| Compound | Case | Theory | Remark | Energy above the polar orthorhombic phase (Pca2_1) [meV per formula unit] |
|---|---|---|---|---|
| non-polar orthorhombic (Pbcn) Hf0.5Zr0.5O2 with Sc on 6.25% of the cation sites, compensating vacancies on 1.56% of the O sites and uncompensated vacancies on 1.56% of the O sites | stress-free, one quasi-random Hf15Zr15Sc2O62 cell | r²SCAN+rVV10 | not checked against measurements; a structure wasn't relaxed in its final electronic state; an electronic state is unsure | 117.2 |
| antipolar orthorhombic (Pbca) HfO2 with Al on 12.5% of the cation sites and compensating vacancies on 3.12% of the O sites, with the dopants filling adjacent cation planes in turn, normal to the polar phase's c axis | stress-free, Hf28Al4O62 cell | HSE06 on r²SCAN+rVV10 geometries | not checked against measurements | 26.2 |